Calculated properties

Calculations on the B_Ga-V_Ga associate in α-gallium nitride (charge -1, spin 1, about C1 symmetry, nucleus: Ga with 4 N at 1.92 to 1.96 Å, 5.26 Å from the atom with the most spin) with hybrid DFT (HSE06) yield a ⁶⁹Ga quadrupolar coupling constant CQ of 12.4 MHz, an EFG asymmetry (Vxx − Vyy)/Vzz of 0.20, a net spin within the atom's Voronoi cell of -0.005 electrons, a spin-up minus spin-down s occupation in the atom's PAW sphere of -0.006 electrons, a p-projected spin magnetization within the atom's PAW sphere of -0.011 electrons and an integrated d spin density inside the atomic PAW sphere of 0.009 electrons.

Calculations on Cr_Ga in beta-gallium oxide (charge +2, spin 1/2, on the Ga site with 4 O at a mean 1.84 Å, about Cs symmetry, nucleus: Ga with 6 O at 1.91 to 2.13 Å, 3.44 Å from the atom with the most spin, mean of 2 alike) with hybrid DFT (HSE06) yield a ⁶⁹Ga quadrupolar coupling constant CQ of 19.0 MHz, an EFG asymmetry (Vxx − Vyy)/Vzz of 0.74, a net spin within the atom's Voronoi cell of 0.004 electrons, a spin-up minus spin-down s occupation in the atom's PAW sphere of 0.002 electrons, a p-projected spin magnetization within the atom's PAW sphere of 0.002 electrons and an integrated d spin density inside the atomic PAW sphere of 0.001 electrons.

With hybrid DFT (HSE06), we obtain for the Si_Ga-O_i associate in InGaZnO4 (IGZO) (space group P2/m, No. 10) (Ga and Zn ordered in rows, charge 0, spin 1/2, about C1 symmetry, nucleus: Ga with 5 O at 1.83 to 2.16 Å, 3.46 Å from the atom with the most spin) (remark: this charge is never the stable one) a ⁶⁹Ga quadrupolar coupling constant CQ of -28.1 MHz, an EFG asymmetry (Vxx − Vyy)/Vzz of 0.87, a net spin within the atom's Voronoi cell of -0.001 electrons, a spin-up minus spin-down s occupation in the atom's PAW sphere of -0.003 electrons, a p-projected spin magnetization within the atom's PAW sphere of -0.003 electrons and an integrated d spin density inside the atomic PAW sphere of 0.005 electrons.